At the a collision-limit estimate on CCSD(T)//PBE0-D3(BJ) with Lindemann falloff level, the gas-phase reaction AlH2Cl → AlHCl + H (remark: not checked against measurements) shows a log10 of the upper-bound first-order rate constant (s⁻¹) at 300 °C under 100 Pa of N<sub>2</sub> of -19.8.
At the a collision-limit estimate on ωB97M(2)//PBE0-D3(BJ) with Lindemann falloff level, the gas-phase reaction Al(CH3CH(CH2)CH3)2F → Al(CH3CH(CH2)CH3)F + CH3CH(CH2)CH3 (remark: not checked against measurements) shows a log10 of the upper-bound first-order rate constant (s⁻¹) at 300 °C under 100 Pa of N<sub>2</sub> of -10.1.
According to a collision-limit estimate on PBE0-D3(BJ) with Lindemann falloff, the gas-phase reaction Pt(PF3)4 → Pt(PF3)3 + PF3 (remark: not checked against measurements) has a log10 of the upper-bound first-order rate constant (s⁻¹) at 300 °C under 100 Pa of N<sub>2</sub> of 6.6.
According to a collision-limit estimate on ωB97M-V//PBE0-D3(BJ) with Lindemann falloff, the gas-phase reaction CH3N(CH3)CH2CHNCH3 → CH3N(CH3)CH2CHN + CH3 (remark: not checked against measurements) has a log10 of the upper-bound first-order rate constant (s⁻¹) at 300 °C under 100 Pa of N<sub>2</sub> of -9.7.
According to a collision-limit estimate on ωB97M(2)//PBE0-D3(BJ) with Lindemann falloff, the gas-phase reaction SiH3CH3 → CH3 + SiH3 (remark: not checked against measurements) has a log10 of the upper-bound first-order rate constant (s⁻¹) at 300 °C under 100 Pa of N<sub>2</sub> of -16.4.
At the a collision-limit estimate on CCSD(T)//PBE0-D3(BJ) with Lindemann falloff level, the gas-phase reaction Al(CH3CH(CH2)CH3)2(N(CH3)2) → Al(CH3CH(CH2)CH3)(CH3CHCH2)(N(CH3)2) + CH3 (remark: not checked against measurements) shows a log10 of the upper-bound first-order rate constant (s⁻¹) at 300 °C under 100 Pa of N<sub>2</sub> of -11.4.
According to transition-state theory on ωB97M(2)//PBE0-D3(BJ) with Lindemann falloff, the gas-phase reaction Rh(acac)3 → Rh(acac)2(CH3) + CH3C(O)CHCO (acac: acetylacetonate) (remark: the same calculation in ωB97M-V missed its lab check on main-group rates; a bond opens before this saddle, over an unknown barrier) has a log10 of the upper-bound first-order rate constant (s⁻¹) at 300 °C under 100 Pa of N<sub>2</sub> of -7.8.
According to a collision-limit estimate on r²SCAN-D4//PBE0-D3(BJ) with Lindemann falloff, the gas-phase reaction IrF5 → IrF4 + F (remark: not checked against measurements) has a log10 of the upper-bound first-order rate constant (s⁻¹) at 300 °C under 100 Pa of N<sub>2</sub> of -2.6.